First-principles data

Crystal, Symmetry, Functional, Result
RbZnScN2, P-4m2, MACE-MPA-0 (machine-learned potential), V/N 19.5 Å³/atom
SnSi7C8, P3m1, MACE-MPA-0 (machine-learned potential), modulus of rigidity (Hill average) 140.4 GPa; Young's modulus (Voigt–Reuss–Hill average) 342.7 GPa; c11 411.3 GPa; c12 121.1 GPa; c13 74.10 GPa; c33 478.6 GPa